chalcopyrite zinc silicon phosphide, self-trapped hole polaron by DFT (r2SCAN) (remark: no self-trapped carrier was found) -> stabilisation energy of the self-trapped state 0.00 eV